- bare tetragonal SrTiO3(001), TiO2-ended, ordered monolayer of the carboxylic acid C7H6O2 (R-COOH → RCOO* + H*, R = phenyl, H* on a surface anion), packing density 2.2 molecules/nm², 2 per supercell: r2SCAN+rVV10 on rev-vdW-DF2 geometries (remark: not checked against measurements) SAM formation energy per molecule vs the unfunctionalized surface and gas-phase precursor (negative if exothermic) -2.73 eV
- hydroxylated bixbyite In2O3(111), with 3.4 bridging OH per nm², reaction O-GaEt2* + H2O → O-GaEt(OH)* + C2H6 (co-reactant's ligand exchange; following O-H* + GaEt3 → O-GaEt2* + C2H6; the grafted Ga is bonded to one O and one OH of the surface), 1.78 nm² cell: transition-state theory on ωB97M-V//r2SCAN+rVV10 (remark: r2SCAN+rVV10 missed its lab check on barriers; a higher saddle may lie on the way; the barrier may be largely the molecule's release from another site) log10 of the rate constant in s⁻¹ from the adsorbed state at 400 °C 2.9
- BH2 adsorbed on Ir(111) precovered with 1.9 acac per nm², 1.61 nm² cell, acac: acetylacetonate: r2SCAN+rVV10//rev-vdW-DF2 (remark: the same calculation in rev-vdW-DF2 missed its lab check on clean surfaces) formation energy (reference species: BH3(g), H2(g)) -2.50 eV
- CH2CH2OH adsorbed on Mo(110) in the presence of 1.7 preadsorbed ethylbenzene molecules per nm², 1.75 nm² cell, PhEt: ethylbenzene: rev-vdW-DF2 (remark: the search may have missed a lower arrangement of the layer) d_min(C–Mo), adsorbate C to surface Mo 2.35 Å, d_min(H–Mo), adsorbate H to surface Mo 2.15 Å, d_min(O–Mo), adsorbate O to surface Mo 2.25 Å, maximum C-H bond length within the adsorbate 1.13 Å, intramolecular C–C bond length of the adsorbed species 1.51 Å, internal C-O bond length of the adsorbate 1.48 Å
- polar orthorhombic (Pca21) HfO2 with Al on 6.25% of the cation sites and W on 3.12% of the cation sites, stress-free, one quasi-random Hf29Al2WO64 cell: HSE (remark: not checked against measurements) average high-frequency dielectric constant ε_∞ 4.38
- N-on-O substitutional defect near the amorphous SiO2/amorphous InGaZnO4 heterointerface, d = 6.5 Å from interface 1 into a-InGaZnO4, first shell 1 Ga / 1 In / 1 Zn: HSE (remark: one site in one model; includes a wider rearrangement of the stack; not converged with the cell's size; an unsure charge correction; this method missed its lab check) U_eff (q = +3) -0.63 eV
- CH3CH2I* → CH2CH2I* + H* on Rh(111) precovered with 3.0 CH2CHCH2/nm², in-plane cell area 1.01 nm²: r2SCAN+rVV10//rev-vdW-DF2 (remark: the same calculation in rev-vdW-DF2 missed its lab check on clean surfaces' barriers; any barrier to entering the layer is left out; the slab's lower magnetic state isn't used) transition-state energy referenced to the vapor-phase reactant -0.24 eV
- α-cristobalite SiO2(101) surface with 4.9 single silanol groups per nm², band of the Si-O stretch of OH bonded to Si (one mode per cell) at the reacting site after the step O-H* + InMe3 → O-InMe2* + CH4, in-plane cell area of 1.6 nm²: r2SCAN+rVV10 (remark: such values missed their lab check in r2SCAN+rVV10; the product may have lower forms) ν̃_harm 926 cm⁻¹, harmonic wavenumber after deuteration (H → D) 928 cm⁻¹
- β-Ga2O3 in C2/m, Pd on Ga's site, charge 0, spin 1/2, on the Ga site with 6 O at a mean 2.00 Å, about C1 symmetry, nucleus: Pd with 6 O at 2.00 to 2.23 Å, part of the defect and with the most spin: HSE atomic spin population (Voronoi partitioning) 0.632 electrons, local s-channel spin population (PAW-sphere projection) 0.001 electrons, integrated p spin density inside the atomic PAW sphere -0.003 electrons, integrated d spin density inside the atomic PAW sphere 0.633 electrons
- W in Im-3m, cubic, periodically ordered alloy containing 1 Zn_W per 16 W lattice sites, W15Zn (Pm-3m), neutral cell, [100] uniaxial tension with lateral and shear stresses relaxed: GGA-PBEsol true tensile stress at 15% strain 23.5 GPa, true tensile stress at 17.5% strain 20.9 GPa
- Si(111), with one OH on each top Si atom, band of the torsion of OH bonded to Si (the higher in wavenumber of 2 such; one mode per cell) at the reacting site after the step O-H* + MoO2Cl2 → O-MoO2Cl* + HCl, 1.2 nm² cell: GGA-PBEsol (remark: not checked against measurements; an idealized termination; the product may have lower forms; rough, from few k-points) infrared intensity per cell, sum of the two in-plane polarizations 230 km/mol
- gaseous ZrCl3(StBu), name: (tert-butanethiolato)trichlorozirconium: G0W0@ωB97X-D3(BJ)//ωB97X-D3(BJ) (remark: not checked against measurements) binding energy of occupied level 13 counted down from the HOMO, degenerate levels counted once 15.8 eV, binding energy of occupied level 14 counted down from the HOMO, degenerate levels counted once 16.0 eV, binding energy of occupied level 15 counted down from the HOMO, degenerate levels counted once 18.3 eV, binding energy of occupied level 16 counted down from the HOMO, degenerate levels counted once 21.6 eV, binding energy of occupied level 17 counted down from the HOMO, degenerate levels counted once 22.9 eV, binding energy of occupied level 18 counted down from the HOMO, degenerate levels counted once 24.4 eV
- CdTe (space group F-43m) doped with 9.0×10²⁰ cm⁻³ I occupying 6.25% of the Te sublattice, neutral dopants in a periodic supercell, lattice constants fixed at the undoped r2SCAN+rVV10 values, without SOC: r²SCAN (remark: the same calculation in HSE06 missed its lab check) calculated host band gap change from the same number of free electrons alone (jellium countercharge, no dopant atoms) -0.020 eV
- alpha-Al2O3, complex of chlorine on the oxygen site and fluorine on the oxygen site, charge -1, spin 1/2, about C1 symmetry, nucleus: Cl with 4 Al at 2.20 to 2.43 Å and 1 F at 2.37 Å, part of the defect, 2.43 Å from the atom with the most spin: PBEsol on HSE06 geometries (remark: this charge is never the stable one) C_Q(³⁵Cl) 15.2 MHz, atomic spin population (Voronoi partitioning) 0.025 electrons
- cubic Sc2O3, complex of a scandium-site vacancy and an interstitial hydrogen atom, defect charge -2, C1 point symmetry: PBEsol at r2SCAN's lattice H–O bond length at the defect 1.003 Å, H···O distance from the defect H atom to the nearest acceptor it points toward 1.859 Å
- reaction AlH3(N(CH3)3)* → AlH2(N(CH3)3)* + H* on Al-terminated Al3Ta(110) precovered with 17.9 Ta per nm², in-plane cell area 1.4 nm²: harmonic transition-state theory on optB88-vdW//rev-vdW-DF2 (remark: the same calculation in rev-vdW-DF2 missed its lab check on clean surfaces' barriers; no saddle, as the path falls straight to the products; may be too fast, as any rise to the separated fragments isn't counted) log10 γ at 300 °C, γ = reaction probability per gas-surface collision 0.0
- Ga-Zn-O in the amorphous phase (Ga:Zn at. ratio 1:2), O atom (neighbours Ga at 1.85 Å (which has 4 O), Ga at 1.92 Å (4 O), Ga at 2.00 Å (4 O); 2.51 Å from the defect) at interstitial H (charge -1; as H on metal; nearest metals Zn at 1.7 Å, Ga at 1.8 Å, Ga at 2.7 Å, Zn at 2.8 Å and Zn at 3.0 Å): LAK ΔSCF on r2SCAN geometries (remark: not checked against measurements; a learned potential made the glass; usually not the lowest form at this charge; includes a lasting rearrangement of the glass; without the cell's charged background, about 0.2 eV higher per unit of positive charge) O 1s chemical shift in binding energy, referenced to the average of all O sites in the defect-free film 0.60 eV
- amorphous InGaZnO4 of low density (5.24 g/cm³), O atom (bonded to 1 In, 1 Ga and 1 Zn; to 1 In, 1 Ga and 2 Zn without the defect; 2.93 Å from the defect) at an O vacancy with one H 2.8 Å away (charge -1; as H on metal; the missing O was bonded to 2 Ga and 2 Zn; the metals nearest to the vacant site are Ga at 1.5 Å, Ga at 1.6 Å, Zn at 2.5 Å, Zn at 2.8 Å and Ga at 3.6 Å): r²SCAN (remark: such values missed their lab check; a learned potential made the glass; metals trap two of the electrons, and in HSE06 such forms are almost never as stable as charge +1) ¹⁷O quadrupolar coupling constant C_Q 4.37 MHz, electric-field-gradient (EFG) asymmetry η 0.49
- In-Zn-O in the amorphous phase (In:Zn at. ratio 1:2), Zn atom (neighbours O at 1.92, 1.94, 2.01 and 2.11 Å; nearest metal Zn at 2.67 Å; 2.46 Å from the defect) at an O vacancy (charge +2; the missing O was bonded to 5 Zn; nearest metals Zn at 2.0 Å, Zn at 2.1 Å, Zn at 2.1 Å, Zn at 2.5 Å and Zn at 2.5 Å): r2SCAN ΔSCF (remark: not checked against measurements; a learned potential made the glass; includes a lasting rearrangement of the glass; without the cell's charged background, about 0.2 eV higher per unit of positive charge) Zn 2p chemical shift in binding energy, referenced to the average of all Zn sites in the defect-free film -0.18 eV
- the first transition state in the aqueous cleavage of the Si-O bond of Si(CH2CH2CF3)(CH3)2-OSiH3 (a cluster model of a silylated oxide or low-k film) by HF2⁻, 3 further explicit waters, etchant at 1 mol/L, associative path; at this point: Si-F forms and 2 H transfers: ωB97M-V/SMD//B3LYP-D4 Wiberg bond order between the central Si and the leaving O 0.54, IAO charge on the central Si atom 1.53 e, partial charge on the leaving oxygen from intrinsic atomic orbital analysis -1.01 e, bond order (Wiberg) of the nascent Si–F bond 0.21
- gaseous GeCp(OH), name: (cyclopentadienyl)(hydroxo)germanium: binary-encounter-Bethe (BEB) theory on Hartree-Fock orbitals with an ωB97M-V threshold (remark: this method missed its lab check) peak electron-impact TICS 16.0 Å²
- amorphous mixed oxide of indium, gallium and zinc in the atomic proportions 10:1:1, In atom (bonded to 6 O; to 5 O without the defect; 2.69 Å from the defect) at interstitial H (charge -1; as a hydroxyl; nearest metals In at 2.5 Å, In at 2.6 Å, In at 2.7 Å, In at 2.7 Å and In at 3.0 Å): r²SCAN (remark: not checked against measurements; a learned potential made the glass; it may ionize in a larger cell; metals trap two of the electrons, and in HSE06 such forms are almost never as stable as charge +1; includes a lasting rearrangement of the glass; without the cell's charged background, about 0.2 eV higher per unit of positive charge; with the core hole its sign may differ) initial-state In 1s core-level binding energy shift relative to the In average in the defect-free film 0.02 eV, initial-state In 1s core-level binding energy shift relative to the same atom in the defect-free structure 0.18 eV
- bilayer of GaSe-type GaInSe2 (Se-Ga-In-Se from the bottom) sliding from AbbA BaaB to AbbA CbbC stacking, sites labeled bottom to top, uppercase for anions and lowercase for cations: LDA (remark: not checked against measurements) lattice constant a (taken from the isolated layer and kept fixed) 3.823 Å, change in the potential step ΔV = V(vacuum above) − V(vacuum below) -14.2 mV, switchable 2D sheet polarization (half the size of the change in dipole per area normal to the plane) 0.063 pC/m, sliding energy barrier out of the AbbA CbbC stacking 17.73 meV per unit cell, sliding barrier per area (out of AbbA CbbC stacking) 1.401 meV/Å², sliding barrier height leaving AbbA BaaB stacking 15.58 meV per unit cell
- WSi2 in I4/mmm, tetragonal, vanadium diffusing interstitially: RPBE on r2SCAN geometries (remark: not checked against measurements; may not be converged with the cell's size) solution energy at the highest saddle point, relative to bulk V 7.15 eV